RbNaSiO3 (space group P21)
functional: r2SCAN
atomic volume: 14.6 Å³ per atom